Computed values

r2SCAN meta-GGA gives Mn3Rh5 [Amm2] a cell volume per atom of 13.8 Å^3/atom.
r2SCAN meta-GGA predicts that NiZn3Zr4 [P4/mmm] has a cell volume per atom of 17.9 Å^3/atom.
r2SCAN meta-GGA predicts that NbNiPd [Pmmn] has a cell volume per atom of 14.3 Å^3/atom.
r2SCAN meta-GGA predicts that O13Pb4Sn3W [R3m] has a cell volume per atom of 14.3 Å^3/atom.